Calculated properties

r2SCAN+rVV10 predicts that trigonal Cs₂Pd₉Pt₄Rh₂Te₃₀ [P-3, trigonal] has a magnetic moment of 0.0 μ_B/atom.
r2SCAN predicts that Ni2CuSi [P4/mmm] has a magnetic moment of 0.0 μ_B/atom.
r2SCAN predicts that monoclinic RbHfAsS [P2₁/m, monoclinic] has a magnetic moment of 0.0 μ_B/atom.
r2SCAN+rVV10 gives LaAsS [Pnma] a magnetic moment of 0.0 μ_B/atom.
r2SCAN gives trigonal ZnAl₆SiP₈ [P3m1, trigonal] a magnetic moment of 0.0 μ_B/atom.
r2SCAN predicts that BeCN2 [P63cm] has a magnetic moment of 0.0 μ_B/atom.
r2SCAN gives tetragonal V₃W₁₁Mo₂SnAs [I4mm, tetragonal] a magnetic moment of 0.0 μ_B/atom.
r2SCAN gives tetragonal CuInSiS₄ [I-4, tetragonal] a magnetic moment of 0.0 μ_B/atom.
r2SCAN+rVV10 gives triclinic Na₇Mg₈CdOF₂₃ [P1, triclinic] a magnetic moment of 0.0 μ_B/atom.
r2SCAN predicts that SmRuGe [P4/nmm] (remark: 4f moments left out) has a magnetic moment of 0.0 μ_B/atom.
r2SCAN+rVV10 predicts that triclinic Sr₄Bi₂ScInO₁₂ [P-1, triclinic] has a magnetic moment of 0.0 μ_B/atom.
r2SCAN predicts that monoclinic Ca₂Ir₃Ge₅ [C2/c, monoclinic] has a magnetic moment of 0.0 μ_B/atom.